First-principles data

Calculations on Zn₂Y₆Ga₃Si (I4mm, #107) with PBEsol yield a B_0 of 72 GPa.